Computed values

1. α-cristobalite SiO2(101) with a single-silanol density of 4.9 nm⁻², cell's unreacted O-H bonds (4, held in place) around the step O-H* + SiMe2(NMe2)2 → O-SiMe2(NMe2)* + HNMe2, 1.6 nm² cell: PBEsol Born charges (remark: not checked against measurements; the product may have lower forms; rough, from few k-points) summed IR stretch intensity (after the step, E ⊥ surface) 19 km/mol
2. hydroxylated MgO(111), with 13.1 bridging OH per nm², cell's unreacted O-H bonds (6, held in place) around the step O-H* + HfCl4 → O-HfCl3* + HCl, 0.9 nm² cell: PBEsol Born charges (remark: not checked against measurements; the product may have lower forms; rough, from few k-points) summed IR stretch intensity (after the step, E ⊥ surface) 38 km/mol
3. β-Si3N4(0001) functionalized with NH2 at 6.0/nm² and NH at 6.0/nm², cell's unreacted N-H bonds (11, held in place) around the step N-MoF5* + N2H4 → N-MoF4(NHNH2)* + HF (earlier: MoF6 binds at N-H and loses F as HF; one surface proton had also moved), 1.5 nm² cell: PBEsol Born charges (remark: not checked against measurements; the product may have lower forms; rough, from few k-points) summed IR stretch intensity (after the step, E ⊥ surface) 129 km/mol
4. germanium (100)-(2×1) surface with one OH group and one hydrogen atom per dimer and the groups lined up on one side of the row, cell's unreacted Ge-H bonds (1, held in place) around the step O-H* + HfCl4 → O-HfCl3* + HCl, 1.3 nm² cell: PBEsol Born charges (remark: not checked against measurements; the product may have lower forms; rough, from few k-points) summed IR stretch intensity (after the step, E ⊥ surface) 13 km/mol